Simulation summary

formula  symmetry  theory  hole mass (harmonic mean over directions) [m_e]
Ga<sub>2</sub>Te<sub>5</sub>  Cmc2<sub>1</sub>  MVS  0.502